Computed values

GGA-PBEsol run on Sn2NiAg5 (Pmm2) finished: volume = 17.2 Å³/atom
AM05+U run on CoSr2LiN2 (P42/mnm), Na on the Li site (Na_Li), 1 in every 4 substituted finished: net spin moment of the cell = 8 μB, largest spin moment on one atom = 1.848 μB
B3LYP run on GaAlSb2 (P3m1) finished: theoretical widest gap near the Fermi level = 1.391 eV, theoretical gap between filled and empty levels = 1.391 eV
HSE06 run on ThHf2O6 (P-31m) finished: theoretical widest gap near the Fermi level = 6.174 eV, theoretical gap between filled and empty levels = 6.174 eV
GGA-PBE run on delafossite RhCuO2 (R-3m) finished: lattice constant a = 3.122 Å, lattice constant c = 17.15 Å, density = 6.826 g/cm³, mean distance to the nearest neighbour = 1.906 Å, shortest distance between two atoms = 1.853 Å; vs lab value: a = 3.075, c = 17.165 Å (CsCl2I type)
HSEsol run on YIn3, (111) film, about 11 Å thick finished: theoretical band gap = 0.00 eV
GGA-PBE run on ZnZrHf, (110)-cut slab, approximately 9 Å thick, with Cd on the outermost Zn sites finished: density of states within about 0.2 eV of the Fermi level = 0.933 states/eV per atom
r²SCAN run on TaMo3Se5S3, sheet (remark: doubtful) finished: density of states within about 0.4 eV of the Fermi level = 0.350 states/eV per atom
r²SCAN run on AlN (Fm-3m), (001) surface, 8.1 Å film finished: ionization energy = 4.98 eV; vs lab value: AlN (P63mc): ionisation energy = 9.5 eV (air-exposed epitaxial film, unchanged after sputter and anneal, synchrotron ARUPS)
GGA-PBE run on zinc-blende GaSb (F-43m) finished: volume = 30.0 Å³/atom
r2SCAN+D3(BJ) run on ZrHf2S2Se4 (Cm), N on the Se site (N_Se) (site 4 of 4), 1 in every 12 substituted finished: substitution energy = 0.93 eV
SevenNet-l3i5 (machine-learned potential) run on ZnMgF4 (P-421m) finished: lowest optical phonon at the zone centre (negative if imaginary) = 76.38 cm⁻¹